Computed values

1. orthorhombic Au2 Ba2 Mg1 [Ibam, no. 72]: r2SCAN meta-GGA unscreened free-electron (Drude) plasma energy 2.13 eV, smallest principal Drude plasma energy ħω_p 1.88 eV, lowest plasmon excitation energy 3.52 eV, photon-energy span of the clear window above the plasmon 0.00 eV, plasmonic FOM (−Re ε/Im ε) at 633 nm 0.57, total solar absorptance of an opaque surface 40 %
2. CoRh2Te6 [C2/m]: r2SCAN+rVV10 absorptive part of the interband relative permittivity at 0.5 eV 38, absorptive part of the interband relative permittivity at 0.75 eV 26, absorptive part of the interband relative permittivity at 1 eV 22, absorptive part of the interband relative permittivity at 1.25 eV 21, absorptive part of the interband relative permittivity at 1.5 eV 20, absorptive part of the interband relative permittivity at 2 eV 20
3. rhombohedral As1 Se3 Si1 [R-3, no. 148]: r2SCAN+rVV10 Bader volume averaged over As sites 20.1 Å3, Bader volume averaged over Si sites 11.0 Å3, Bader volume averaged over Se sites 32.6 Å3
4. cubic Al1 Hf1 Ir1 Pd1 [F-43m, no. 216]: r2SCAN meta-GGA Hf 5d electron count per atom (filled states) 2.9, mean energy of the filled hafnium 5d states measured from the Fermi level -3.65 eV, Ir 5d electron count per atom (filled states) 8.0, mean energy of the filled iridium 5d states measured from the Fermi level -3.38 eV, Pd 4d electron count per atom (filled states) 9.2, mean energy of the filled palladium 4d states measured from the Fermi level -4.13 eV
5. tetragonal Ba1 Mg2 Sr6 [P4/mmm, no. 123]: r2SCAN meta-GGA dNN(Mg–Mg) 2.94 Å, minimum strontium–magnesium bond distance d_min 3.62 Å, dNN(Sr–Sr) 4.11 Å, minimum barium–magnesium bond distance d_min 4.36 Å
6. hexagonal Mn1 Rh1 Zn6 [P-6m2, no. 187]: r2SCAN meta-GGA Bader volume averaged over Mn sites 12.8 Å3, Bader volume averaged over Rh sites 17.6 Å3, Bader volume averaged over Zn sites 13.1 Å3
7. orthorhombic Ag1 Br4 Cu1 Li1 [Imma, no. 74]: r2SCAN+U+rVV10 EFG Vzz (Cu) 10.5 ×10²¹ V/m², Cu-site field-gradient asymmetry parameter 0.18, size of the Cu NMR quadrupolar coupling CQ 55.6 MHz, Cu NQR frequency ν_NQR (highest line) 27.9 MHz
8. orthorhombic O7 W1 Y3 [C2221, no. 20]: r2SCAN+U K/G 2.34, longitudinal sound velocity vL 6.27 km/s, transverse speed of sound 3.27 km/s, average elastic wave velocity vm 3.66 km/s, θD 462 K, lower limit of lattice thermal conductivity 1.3 W m-1 K-1
9. orthorhombic C12H12Br2CdN4O6 [Fdd2, no. 43]: r2SCAN+rVV10 shear modulus G 5.3 GPa, Young's modulus of elasticity 14.1 GPa, Poisson ratio 0.34, crystallographic density Dx 2.25 g/cm³, bulk modulus 14.1 GPa, AU 0.88
10. triclinic C7H5Cl2N3 [P-1, no. 2]: r2SCAN+rVV10 electron effective mass 8.20 mₑ
11. Mg6ZnSn [P4/mmm]: r2SCAN meta-GGA reflectance at a wavelength of 450 nm 77 %, reflectance at a wavelength of 550 nm 78 %, reflectance at a wavelength of 633 nm 77 %, reflectance at a wavelength of 650 nm 79 %
12. tetragonal Fe5 Ga1 Ti4 [P4/mmm, no. 123]: r2SCAN meta-GGA (remark: metallic, and in good metals electrons carry most of the heat) K/G 1.56, longitudinal sound velocity vL 6.74 km/s, transverse speed of sound 3.96 km/s, average elastic wave velocity vm 4.39 km/s, θD 563 K, lower limit of lattice thermal conductivity 1.5 W m-1 K-1
13. Sc5Pd6Zn [Immm]: r2SCAN meta-GGA plasma frequency 4.64 eV, √⟨v_F²⟩ 4.99 ×10⁵ m/s, product of electrical resistivity ρ and carrier mean free path λ 12.2 ×10⁻¹⁶ Ω m², plasma frequency along the direction where it is lowest 4.20 eV, largest intraband plasma frequency 5.35 eV, resistivity scaling figure of merit ρλ for the best axis 9.74 ×10⁻¹⁶ Ω m²
14. Sr5Ag2Sn [I4/mcm]: r2SCAN meta-GGA Bader volume averaged over Sr sites 25.6 Å3, Bader volume averaged over Ag sites 45.8 Å3, Bader volume averaged over Sn sites 69.6 Å3
15. C11H22INO2 [P21]: r2SCAN+rVV10 electron effective mass for density of states calculations 1.4 mₑ, CB effective density of states at room temperature 4.2e+19 cm^-3, CB1–CB2 separation 0.28 eV, hole effective mass mp* 8.9 mₑ, hole DOS effective mass 9.8 mₑ, effective density of states for holes at room temperature 7.7e+20 cm^-3
16. monoclinic Ag1 Br4 Ca1 Cs1 [P21/m, no. 11]: r2SCAN+rVV10 shifted to the HSE06 gap long-wavelength index of refraction 1.81, ε∞ 3.28, refractive index at 589 nm 1.85, double refraction at long wavelengths 0.044, birefringence at a wavelength of 589 nm 0.047, V-number 31
17. hexagonal Ag8 Cr3 I2 O12 [P63/m, no. 176]: r2SCAN meta-GGA average net Bader charge per Ag atom 0.67 e, average net Bader charge per Cr atom 2.15 e, average net Bader charge per I atom -0.24 e, average net Bader charge per O atom -0.94 e
18. monoclinic P6 Sc5 Y1 [C2/m, no. 12]: r2SCAN meta-GGA elastic stiffness C46 17.2 GPa
19. Bi16O25 [I-42m]: r2SCAN meta-GGA electron mass m* in the basal (ab) plane 8.2 mₑ, electron effective mass along c 11 mₑ
20. triclinic Cu5 Pd2 Pt2 [P-1, no. 2]: r2SCAN meta-GGA unscreened free-electron (Drude) plasma energy 4.84 eV, smallest principal Drude plasma energy ħω_p 3.86 eV, plasmonic FOM (−Re ε/Im ε) at 633 nm 0.48, total solar absorptance of an opaque surface 33 %, visible light transmission (VLT) through a 10 nm film 23 %, bandwidth of hyperbolic dispersion 0.00 eV
21. monoclinic Fe1 Ga1 Y1 [C2/m, no. 12]: r2SCAN meta-GGA plasma frequency 3.14 eV, √⟨v_F²⟩ 3.58 ×10⁵ m/s, product of electrical resistivity ρ and carrier mean free path λ 20.3 ×10⁻¹⁶ Ω m², plasma frequency along the direction where it is lowest 2.76 eV, largest intraband plasma frequency 3.39 eV, resistivity scaling figure of merit ρλ for the best axis 17.6 ×10⁻¹⁶ Ω m²
22. monoclinic Al11 Ir1 Y1 [C2/m, no. 12]: r2SCAN meta-GGA Y 4d projected DOS at the Fermi level (states/eV per Y atom) 0.65, Ir 5d projected DOS at the Fermi level (states/eV per Ir atom) 0.35, Al 3p projected DOS at the Fermi level (states/eV per Al atom) 0.23
23. trigonal Ag1 Te2 Y1 [P3m1, no. 156]: HSE06 hybrid DFT calculated band gap 1.72 eV
24. monoclinic Cr2 In1 Na3 S6 [C2/m, no. 12]: r2SCAN shifted to the HSE06 gap refractive index at 589 nm normal to the ab plane 2.48, refractive index along the b axis at 589 nm 2.78, index of refraction along a at a wavelength of 589 nm 2.79
25. orthorhombic Ag1 Si3 Y2 [Fmmm, no. 69]: r2SCAN meta-GGA E_form -0.68 eV per atom
26. In2S3 [C2/m]: r2SCAN meta-GGA minimum indium–sulfur bond distance d_min 2.57 Å
27. tetragonal In1 Li2 S4 Tl1 [I-4, no. 82]: r2SCAN meta-GGA energy above hull (E_hull) 1 meV atom⁻¹, cohesive energy Ec 3.38 eV per atom, crystallographic density Dx 4.11 g/cm³, formation energy per atom including spin-orbit coupling -0.944 eV per atom
28. cubic Bi1 Dy1 Pd1 [F-43m, no. 216]: r2SCAN meta-GGA Bi 6p electron count per atom (filled states) 3.7, occupied Bi 6p band center relative to the valence band maximum -3.19 eV
29. tetragonal ordered Ta0.2Nb0.8Rh [P4/mmm, no. 123]: r2SCAN meta-GGA EFG Vzz (Ta) -0.60 ×10²¹ V/m², Ta-site field-gradient asymmetry parameter 0.00, size of the Ta NMR quadrupolar coupling CQ 46.3 MHz, Ta NQR frequency ν_NQR (highest line) 9.92 MHz
30. orthorhombic Ni1 Sn2 Sr1 [Cmcm, no. 63]: r2SCAN meta-GGA colour parameter L* 71, redness (a*) 3, b* coordinate in CIELAB colour space -1, chroma (C*ab) 3
31. La4Ga2Si5 [P2/m]: r2SCAN meta-GGA La 5d electron count per atom (filled states) 2.2, mean energy of the filled lanthanum 5d states measured from the Fermi level -2.14 eV, La 4f electron count per atom (filled states) 0.1, mean energy of the filled lanthanum 4f states measured from the Fermi level -1.64 eV, Ga 4s electron count per atom (filled states) 1.0, mean energy of the filled gallium 4s states measured from the Fermi level -7.07 eV
32. beta-Bi5O7I: r2SCAN+rVV10 in-plane electron effective mass 1.1 mₑ, electron effective mass for density of states calculations 1.2 mₑ, CB effective density of states at room temperature 3.5e+19 cm^-3, CB1–CB2 separation 0.19 eV, hole effective mass mp* 1.7 mₑ, hole effective mass parallel to the layers 1.2 mₑ